Relaxed structures from a DFT study of atomic H adsorbed on Al-terminated θ-CuAl2(001) precovered with 8.2 N per nm²

They can include metastable forms and reference structures, such as a clean host or a free molecule. Learned potentials proposed many of the starting structures, and made any amorphous part.

A slab (Al64Cu24HN12), relaxed in rev-vdW-DF2 with the first 48 atoms held:
101
Lattice="12.0884 0 0 0 12.0884 0 0 0 22.5" pbc="T T F"
Al 3.979 0.957 6
Al 10.023 0.957 6
Al 0.957 2.065 6
Al 7.001 2.065 6
Al 5.088 3.979 6
Al 11.132 3.979 6
Al 2.065 5.088 6
Al 8.11 5.088 6
Al 3.979 7.001 6
Al 10.023 7.001 6
Al 0.957 8.11 6
Al 7.001 8.11 6
Al 5.088 10.023 6
Al 11.132 10.023 6
Al 2.065 11.132 6
Al 8.11 11.132 6
Cu 0 0 7.218
Cu 6.044 0 7.218
Cu 3.022 3.022 7.218
Cu 9.066 3.022 7.218
Cu 0 6.044 7.218
Cu 6.044 6.044 7.218
Cu 3.022 9.066 7.218
Cu 9.066 9.066 7.218
Al 2.065 0.957 8.435
Al 8.11 0.957 8.435
Al 5.088 2.065 8.435
Al 11.132 2.065 8.435
Al 0.957 3.979 8.435
Al 7.001 3.979 8.435
Al 3.979 5.088 8.435
Al 10.023 5.088 8.435
Al 2.065 7.001 8.435
Al 8.11 7.001 8.435
Al 5.088 8.11 8.435
Al 11.132 8.11 8.435
Al 0.957 10.023 8.435
Al 7.001 10.023 8.435
Al 3.979 11.132 8.435
Al 10.023 11.132 8.435
Cu 0 0 9.653
Cu 6.044 0 9.653
Cu 3.022 3.022 9.653
Cu 9.066 3.022 9.653
Cu 0 6.044 9.653
Cu 6.044 6.044 9.653
Cu 3.022 9.066 9.653
Cu 9.066 9.066 9.653
Al 11.218 3.873 10.676
Al 8.149 5.199 10.69
Al 11.217 9.922 10.731
Al 8.279 11.264 10.661
Al 5.054 3.925 10.81
Al 2.155 5.141 10.835
Al 5.099 9.985 10.763
Al 2.14 11.187 10.76
Al 4.077 1.07 10.918
Al 1.042 1.954 10.904
Al 7.032 2.059 10.885
Al 10.056 7.079 10.867
Al 1.151 7.957 10.906
Al 7.016 8.066 10.881
Al 10.188 1.1 11.038
Al 4.062 7.124 10.97
Cu 9.062 3.295 11.966
Cu 6.073 5.894 12.016
Cu 11.969 5.917 11.987
Cu 9.017 9.164 11.97
Cu 6.244 11.896 11.978
Cu 3.126 9.32 12.213
Cu 12.054 11.815 12.226
Cu 3.021 3.193 12.318
Al 2.099 0.652 13.096
Al 0.661 3.673 13.127
Al 0.67 9.551 13.08
Al 9.895 11.263 13.445
Al 4.17 5.089 13.628
Al 4.452 10.975 13.642
Al 4.58 1.903 13.784
Al 4.378 7.918 13.823
Al 10.005 2.041 13.865
Al 7.183 3.651 13.898
N 6.148 5.198 13.932
N 12.055 5.248 13.92
Al 7.225 9.575 13.905
N 9.121 9.614 13.921
N 6.321 11.182 13.898
N 9.081 3.668 13.957
Al 10.133 5.212 13.993
H 11.653 2.486 14.08
Al 1.198 6.74 14.091
N 3.567 0.405 14.155
N 3.109 6.55 14.206
Al 10.219 8.122 14.178
N 0.005 8.219 14.194
Al 7.293 0.617 14.293
N 6.304 2.134 14.344
Al 7.272 6.675 14.261
N 6.181 8.142 14.331
N 9.107 0.55 14.362
N 9.127 6.658 14.438

A slab (Al64Cu24HN12), relaxed in rev-vdW-DF2 with the first 48 atoms held:
101
Lattice="12.0884 0 0 0 12.0884 0 0 0 22.5" pbc="T T F"
Al 3.979 0.957 6
Al 10.023 0.957 6
Al 0.957 2.065 6
Al 7.001 2.065 6
Al 5.088 3.979 6
Al 11.132 3.979 6
Al 2.065 5.088 6
Al 8.11 5.088 6
Al 3.979 7.001 6
Al 10.023 7.001 6
Al 0.957 8.11 6
Al 7.001 8.11 6
Al 5.088 10.023 6
Al 11.132 10.023 6
Al 2.065 11.132 6
Al 8.11 11.132 6
Cu 0 0 7.218
Cu 6.044 0 7.218
Cu 3.022 3.022 7.218
Cu 9.066 3.022 7.218
Cu 0 6.044 7.218
Cu 6.044 6.044 7.218
Cu 3.022 9.066 7.218
Cu 9.066 9.066 7.218
Al 2.065 0.957 8.435
Al 8.11 0.957 8.435
Al 5.088 2.065 8.435
Al 11.132 2.065 8.435
Al 0.957 3.979 8.435
Al 7.001 3.979 8.435
Al 3.979 5.088 8.435
Al 10.023 5.088 8.435
Al 2.065 7.001 8.435
Al 8.11 7.001 8.435
Al 5.088 8.11 8.435
Al 11.132 8.11 8.435
Al 0.957 10.023 8.435
Al 7.001 10.023 8.435
Al 3.979 11.132 8.435
Al 10.023 11.132 8.435
Cu 0 0 9.653
Cu 6.044 0 9.653
Cu 3.022 3.022 9.653
Cu 9.066 3.022 9.653
Cu 0 6.044 9.653
Cu 6.044 6.044 9.653
Cu 3.022 9.066 9.653
Cu 9.066 9.066 9.653
Al 5.225 3.817 10.668
Al 2.198 5.174 10.676
Al 5.172 9.902 10.692
Al 2.15 11.26 10.667
Al 11.1 3.943 10.806
Al 8.155 5.138 10.835
Al 0.928 8.112 10.811
Al 11.084 10.001 10.808
Al 4.114 1.049 10.938
Al 0.997 2.083 10.886
Al 4.044 7.115 10.888
Al 10.086 7.065 10.946
Al 8.164 11.196 10.868
Al 10.092 1.089 10.959
Al 7.175 1.899 10.99
Al 7.199 7.943 10.976
Cu 3.102 3.216 12.006
Cu 0.222 5.903 11.963
Cu 5.94 5.866 11.995
Cu 2.904 9.193 11.95
Cu 0.082 11.973 11.988
Cu 5.973 11.812 12.16
Cu 9.051 3.331 12.316
Cu 9.095 9.289 12.271
Al 6.594 9.63 13.11
Al 6.695 3.714 13.388
Al 3.754 11.343 13.356
Al 10.51 5.129 13.527
Al 10.638 7.868 13.57
Al 10.233 11.191 13.586
Al 7.524 1.037 13.691
Al 10.512 1.982 13.8
Al 1.243 3.587 13.902
N 0.32 5.18 13.877
N 5.835 5.308 13.941
Al 1.032 9.718 13.897
N 2.897 9.746 13.868
N 0.073 11.297 13.909
N 3.142 3.589 13.997
Al 3.979 5.236 14.021
N 9.299 0.607 14.164
Al 4.211 2.03 14.163
N 6.075 2.165 14.2
Al 3.945 8.271 14.214
N 3.03 0.628 14.318
Al 1.193 0.673 14.27
N 0.185 2.178 14.341
Al 1.248 6.721 14.287
N 0.187 8.192 14.338
N 5.75 8.46 14.268
Al 6.684 6.902 14.382
N 3.053 6.709 14.51
H 8.093 6.785 15.106

A slab (Al64Cu24HN12), relaxed in rev-vdW-DF2 with the first 48 atoms held:
101
Lattice="12.0884 0 0 0 12.0884 0 0 0 22.5" pbc="T T F"
Al 3.979 0.957 6
Al 10.023 0.957 6
Al 0.957 2.065 6
Al 7.001 2.065 6
Al 5.088 3.979 6
Al 11.132 3.979 6
Al 2.065 5.088 6
Al 8.11 5.088 6
Al 3.979 7.001 6
Al 10.023 7.001 6
Al 0.957 8.11 6
Al 7.001 8.11 6
Al 5.088 10.023 6
Al 11.132 10.023 6
Al 2.065 11.132 6
Al 8.11 11.132 6
Cu 0 0 7.218
Cu 6.044 0 7.218
Cu 3.022 3.022 7.218
Cu 9.066 3.022 7.218
Cu 0 6.044 7.218
Cu 6.044 6.044 7.218
Cu 3.022 9.066 7.218
Cu 9.066 9.066 7.218
Al 2.065 0.957 8.435
Al 8.11 0.957 8.435
Al 5.088 2.065 8.435
Al 11.132 2.065 8.435
Al 0.957 3.979 8.435
Al 7.001 3.979 8.435
Al 3.979 5.088 8.435
Al 10.023 5.088 8.435
Al 2.065 7.001 8.435
Al 8.11 7.001 8.435
Al 5.088 8.11 8.435
Al 11.132 8.11 8.435
Al 0.957 10.023 8.435
Al 7.001 10.023 8.435
Al 3.979 11.132 8.435
Al 10.023 11.132 8.435
Cu 0 0 9.653
Cu 6.044 0 9.653
Cu 3.022 3.022 9.653
Cu 9.066 3.022 9.653
Cu 0 6.044 9.653
Cu 6.044 6.044 9.653
Cu 3.022 9.066 9.653
Cu 9.066 9.066 9.653
Al 5.127 3.884 10.738
Al 2.196 5.214 10.665
Al 11.18 9.911 10.723
Al 8.262 11.265 10.653
Al 11.135 3.93 10.823
Al 8.126 5.186 10.835
Al 5.154 9.964 10.753
Al 2.087 11.231 10.822
Al 4.059 1.009 10.902
Al 0.946 1.956 10.911
Al 7.151 1.983 10.897
Al 10.082 7.049 10.914
Al 1.124 8.016 10.908
Al 7.025 7.982 10.926
Al 10.156 1.165 11.011
Al 4.104 7.193 10.964
Cu 2.875 3.145 11.987
Cu 0.139 5.837 12.012
Cu 8.952 9.211 11.99
Cu 6.241 11.901 11.986
Cu 9.105 3.315 12.141
Cu 11.949 11.851 12.144
Cu 5.894 5.833 12.164
Cu 3.155 9.448 12.212
Al 6.733 3.714 13.081
Al 0.685 9.755 13.064
Al 3.668 5.4 13.333
Al 9.756 11.514 13.41
Al 4.277 11.335 13.593
Al 1.421 0.927 13.671
Al 7.516 6.944 13.691
Al 4.502 8.034 13.771
N 3.006 3.739 13.935
Al 10.357 5.206 13.9
N 9.063 9.816 13.93
N 0.196 5.424 13.989
Al 7.156 9.847 14.023
N 6.212 11.47 13.957
N 3.224 0.682 14.137
Al 10.436 2.236 14.053
Al 1.118 3.797 14.06
Al 10.229 8.316 14.145
Al 7.194 1.017 14.159
Al 4.172 2.267 14.162
N 6.01 2.447 14.223
N 9.305 6.709 14.192
N 3.028 6.921 14.184
Al 1.167 7.053 14.151
N 12.072 8.487 14.214
N 9.069 0.935 14.261
N 0.22 2.226 14.287
N 6.302 8.253 14.269
H 10.177 3.819 14.966

A slab (Al64Cu24HN12), relaxed in rev-vdW-DF2 with the first 48 atoms held:
101
Lattice="12.0884 0 0 0 12.0884 0 0 0 22.5" pbc="T T F"
Al 3.979 0.957 6
Al 10.023 0.957 6
Al 0.957 2.065 6
Al 7.001 2.065 6
Al 5.088 3.979 6
Al 11.132 3.979 6
Al 2.065 5.088 6
Al 8.11 5.088 6
Al 3.979 7.001 6
Al 10.023 7.001 6
Al 0.957 8.11 6
Al 7.001 8.11 6
Al 5.088 10.023 6
Al 11.132 10.023 6
Al 2.065 11.132 6
Al 8.11 11.132 6
Cu 0 0 7.218
Cu 6.044 0 7.218
Cu 3.022 3.022 7.218
Cu 9.066 3.022 7.218
Cu 0 6.044 7.218
Cu 6.044 6.044 7.218
Cu 3.022 9.066 7.218
Cu 9.066 9.066 7.218
Al 2.065 0.957 8.435
Al 8.11 0.957 8.435
Al 5.088 2.065 8.435
Al 11.132 2.065 8.435
Al 0.957 3.979 8.435
Al 7.001 3.979 8.435
Al 3.979 5.088 8.435
Al 10.023 5.088 8.435
Al 2.065 7.001 8.435
Al 8.11 7.001 8.435
Al 5.088 8.11 8.435
Al 11.132 8.11 8.435
Al 0.957 10.023 8.435
Al 7.001 10.023 8.435
Al 3.979 11.132 8.435
Al 10.023 11.132 8.435
Cu 0 0 9.653
Cu 6.044 0 9.653
Cu 3.022 3.022 9.653
Cu 9.066 3.022 9.653
Cu 0 6.044 9.653
Cu 6.044 6.044 9.653
Cu 3.022 9.066 9.653
Cu 9.066 9.066 9.653
Al 11.285 3.866 10.656
Al 2.15 5.228 10.684
Al 11.166 9.938 10.72
Al 5.16 9.962 10.737
Al 8.208 11.252 10.671
Al 5.079 3.897 10.847
Al 8.056 5.104 10.799
Al 9.979 7.018 10.848
Al 2.125 11.232 10.835
Al 10.165 1.065 10.938
Al 1.068 1.895 10.943
Al 7.073 2.038 10.896
Al 1.086 8.025 10.898
Al 7.038 7.962 10.937
Al 4.072 1.065 10.958
Al 4.142 7.179 10.978
Cu 9.252 3.24 11.978
Cu 11.992 5.945 11.968
Cu 8.93 9.191 11.993
Cu 6.162 11.934 11.999
Cu 2.832 3.256 12.157
Cu 6.014 5.76 12.25
Cu 3.103 9.351 12.189
Cu 12.038 11.887 12.165
Al 0.597 9.728 13.04
Al 3.532 5.37 13.078
Al 0.697 3.815 13.398
Al 9.803 11.461 13.365
Al 7.342 3.911 13.572
Al 1.516 1.192 13.664
Al 4.499 2.285 13.7
Al 4.512 7.795 13.73
H 3.688 9.867 13.738
Al 4.33 11.509 13.717
Al 7.453 6.98 13.826
N 9.265 3.78 13.924
N 12.075 5.47 13.926
N 9.021 9.832 13.915
Al 10.186 5.397 13.978
Al 7.12 9.851 14.016
N 6.221 11.49 13.995
N 2.945 6.8 14.143
Al 1.078 7.016 14.121
N 3.323 0.885 14.171
Al 7.278 0.957 14.188
Al 10.291 2.195 14.157
N 0.063 2.291 14.218
N 6.286 2.505 14.165
Al 10.191 8.395 14.235
N 9.103 0.797 14.281
N 6.218 8.288 14.311
N 12.035 8.496 14.252
N 9.21 6.865 14.376

A slab (Al64Cu24N12), relaxed in rev-vdW-DF2 with the first 48 atoms held:
100
Lattice="12.0884 0 0 0 12.0884 0 0 0 22.5" pbc="T T F"
Al 3.979 0.957 6
Al 10.023 0.957 6
Al 0.957 2.065 6
Al 7.001 2.065 6
Al 5.088 3.979 6
Al 11.132 3.979 6
Al 2.065 5.088 6
Al 8.11 5.088 6
Al 3.979 7.001 6
Al 10.023 7.001 6
Al 0.957 8.11 6
Al 7.001 8.11 6
Al 5.088 10.023 6
Al 11.132 10.023 6
Al 2.065 11.132 6
Al 8.11 11.132 6
Cu 0 0 7.218
Cu 6.044 0 7.218
Cu 3.022 3.022 7.218
Cu 9.066 3.022 7.218
Cu 0 6.044 7.218
Cu 6.044 6.044 7.218
Cu 3.022 9.066 7.218
Cu 9.066 9.066 7.218
Al 2.065 0.957 8.435
Al 8.11 0.957 8.435
Al 5.088 2.065 8.435
Al 11.132 2.065 8.435
Al 0.957 3.979 8.435
Al 7.001 3.979 8.435
Al 3.979 5.088 8.435
Al 10.023 5.088 8.435
Al 2.065 7.001 8.435
Al 8.11 7.001 8.435
Al 5.088 8.11 8.435
Al 11.132 8.11 8.435
Al 0.957 10.023 8.435
Al 7.001 10.023 8.435
Al 3.979 11.132 8.435
Al 10.023 11.132 8.435
Cu 0 0 9.653
Cu 6.044 0 9.653
Cu 3.022 3.022 9.653
Cu 9.066 3.022 9.653
Cu 0 6.044 9.653
Cu 6.044 6.044 9.653
Cu 3.022 9.066 9.653
Cu 9.066 9.066 9.653
Al 5.117 3.875 10.737
Al 2.213 5.215 10.654
Al 11.161 9.919 10.737
Al 8.257 11.26 10.654
Al 11.188 3.923 10.755
Al 8.113 5.182 10.834
Al 5.145 9.966 10.754
Al 2.069 11.226 10.834
Al 4.043 0.999 10.898
Al 0.962 1.932 10.921
Al 7.157 1.985 10.91
Al 10.086 7.043 10.897
Al 1.113 8.028 10.911
Al 7.006 7.976 10.921
Al 10.148 1.162 10.971
Al 4.104 7.206 10.971
Cu 2.868 3.133 11.988
Cu 0.182 5.851 11.984
Cu 8.912 9.178 11.988
Cu 6.227 11.895 11.984
Cu 9.182 3.409 12.218
Cu 5.868 5.828 12.164
Cu 3.139 9.452 12.219
Cu 11.912 11.873 12.164
Al 6.703 3.718 13.076
Al 0.659 9.762 13.076
Al 3.63 5.394 13.335
Al 9.674 11.438 13.334
Al 10.305 5.28 13.601
Al 4.262 11.324 13.601
Al 1.435 0.914 13.68
Al 7.479 6.959 13.68
Al 10.504 1.984 13.786
Al 4.457 8.03 13.79
N 2.97 3.73 13.935
N 9.014 9.774 13.934
Al 1.07 3.785 14.038
N 0.139 5.409 13.955
Al 7.114 9.829 14.04
N 6.184 11.454 13.955
Al 7.169 0.996 14.141
Al 1.124 7.04 14.142
N 3.227 0.674 14.154
N 9.032 0.868 14.189
Al 4.157 2.267 14.162
N 5.998 2.441 14.215
N 9.271 6.718 14.154
N 2.987 6.911 14.192
Al 10.201 8.311 14.163
N 12.042 8.485 14.216
N 0.211 2.198 14.289
N 6.254 8.242 14.29
